First-principles data

Formula & Space group & System & Method & Remark & Total magnetic moment per atom [μ_B/atom] \\
\hline
VMnFeMg & F$\bar{4}$3m, No. 216 & - & r²SCAN+rVV10 & doubtful & 1.0 \\
YCr$_2$Si$_2$ & I4/mmm, No. 139 & biaxial ε$_∥$ = +2%, (001) plane & AM05 & - & 0.0 \\
CuGe2O5 & P-1 & - & revPBE0 & - & 0.1 \\
Be5Fe & F-43m & -1.5% uniaxial strain along [001] & optB88-vdW+SOC & - & 0.2 \\